Calculated properties

When VWB₃ (Cmcm) is calculated with r2SCAN, the formation enthalpy is -0.60 eV atom⁻¹.
When Ti2Ir5Ga (P4/mmm) is calculated with r2SCAN, the formation enthalpy is -0.77 eV atom⁻¹.
We ran r2SCAN on rock-salt HfC (Fm3̄m) and found that its formation enthalpy is -1.09 eV atom⁻¹. In experiments on HfC (Fm-3m), the formation enthalpy is -225.9 kJ/mol (cubic, 298 K).
When InGaTeO6 (P321) is calculated with r2SCAN+rVV10, the formation enthalpy is -1.63 eV atom⁻¹.